Q: What does HSE06 on r2SCAN geometries give for an O atom (bonded to 3 In at 2.05 to 2.09 Å) in amorphous InGaZnO4 (defect-free, quenched sample 2) (remark: such values missed their lab check; a learned potential made the glass)?
A: The C_Q (e²qQ/h) of ¹⁷O is 5.24 MHz.